DFT-r2SCAN predicts that intermetallic ZrTi₄Ni₂ (Cmmm, #65) has a width of hyperbolic range of 0.00 eV and a mean interband ε2 from 800 to 2500 nm of 41.